Crystal; Case; Method; Remark; Result
gas-phase reaction Al(CH3CH(CH2)CH3)I2 → AlHI2 + CH3C(CH2)CH3; -; ωB97M(2)//PBE0-D3(BJ); the same calculation in ωB97M-V missed its lab check; ΔH_rxn at 298 K 117.1 kJ mol⁻¹
the gas-phase reaction VCl4 + H2O → VCl3(OH) + HCl; -; CCSD(T)//PBE0-D3(BJ); not checked against measurements; heat of reaction at 298 K (ΔH, negative if exothermic) 7.0 kJ mol⁻¹
the gas-phase reaction YI3 + NH3 → YI2(NH2) + HI; -; CCSD(T)//PBE0-D3(BJ); not checked against measurements; heat of reaction at 298 K (ΔH, negative if exothermic) 99.6 kJ mol⁻¹
gas-phase reaction Si(CH3)3(NHSi(CH3)3) + Si(NH2)(OSiH3)3 → Si(CH3)3(NHSi(OSiH3)3) + Si(CH3)3(NH2); "second reactant: a molecular model of an amino group on oxide; surface modeled: silicon oxynitride"; PBE0-D3(BJ)//ωB97X-D3(BJ); not checked against measurements; heat of reaction ΔH at 298 K -7.1 kJ mol⁻¹
gas-phase reaction CoF2 + NH3 → CoF(NH2) + HF; -; CCSD(T)//PBE0-D3(BJ); "not checked against measurements; the program warned about an electronic state"; heat of reaction at 298 K (ΔH, negative if exothermic) 50.0 kJ mol⁻¹
the gas-phase reaction W(OiPr)6 + NH3 → W(NH2)(OiPr)5 + iPrOH; -; r²SCAN-D4//PBE0-D3(BJ); not checked against measurements; heat of reaction at 298 K (ΔH, negative if exothermic) 64.7 kJ mol⁻¹
the gas-phase ligand exchange MoF5 + AlH3 → MoHF4 + AlH2F; -; r²SCAN-D4//ωB97X-D3(BJ); not checked against measurements; heat of reaction ΔH at 298 K -86.7 kJ mol⁻¹
gas-phase reaction Al(CH3CH(CH3)O)(CH3)2 → Al(CH3)2 + CH3CH(CH3)O; -; PBE0-D3(BJ); not checked against measurements; "ΔH_rxn at 298 K 463.9 kJ mol⁻¹; ΔS at 298 K and 1 bar 170 J/(mol K)"